Calculated properties

1. wurtzite GaN (P63mc), interstitial H, charge +1: HSE06 shortest H–N interatomic distance 1.01 Å, shortest H–Ga interatomic distance 1.93 Å, d(H–Ga) for the 2nd–4th nearest Ga atoms 2.39 Å
2. wurtzite AlN (P63mc), interstitial H, charge +1: PBEsol shortest H–N interatomic distance 1.02 Å, shortest H–Al interatomic distance 1.96 Å, d(H–Al) for the 2nd–4th nearest Al atoms 2.34 Å
3. cubic BN (F-43m), H_i center, neutral, 1 unpaired electron: HSE06 (remark: from a small supercell, whose images affect the defect strongly) shortest H–N interatomic distance 1.05 Å, radial force constant of the shortest H–N pair 18.4 eV/Å², shortest H–B interatomic distance 1.30 Å, radial force constant of the shortest H–B pair -2.7 eV/Å², d(H–B) for the 2nd–4th nearest B atoms 2.00 Å, H–B stretching force constant for the 2nd to 4th nearest B atoms 3.9 eV/Å²